DFT results

[r²SCAN+rVV10 on rev-vdW-DF2 geometries] bare Cu(100) surface, ordered monolayer of the phosphonic acid C10H6F17O3P (R-PO(OH)2 → RPO3* + H2, R = 1H,1H,2H,2H-perfluorodecyl), surface density 2.25 molecules per nm², 1 in each cell (remark: not checked against measurements): energy change per molecule on reaction of the gas with the uncoated surface (negative if energy is released) = -2.38 eV, work function of the unfunctionalized surface = 4.65 eV